| formula | space group | case | method | density of states within about 0.4 eV of the Fermi level [states/eV per atom] |
|---|---|---|---|---|
| BaPdGa | #194 | strontium dopant on a barium site, 25% Sr | rev-vdW-DF2 | 0.740 |